Calculated properties

[ωB97X-D3(BJ)] protolytic elimination of HCl from Zr(CH3O)3Cl + CH3OH to form Zr(CH3O)4 in the gas phase: Zr–Cl bond distance (reacting bond, first reactant) = 2.39 Å, MBO(Zr–Cl) for the reacting bond in the first reactant = 0.92, Hirshfeld atomic charge on zirconium in reactant 1 = 0.81 e, H–O interatomic distance for the bond undergoing reaction in the second reactant = 0.96 Å, Mayer bond order of the reacting H-O bond in the second reactant = 0.98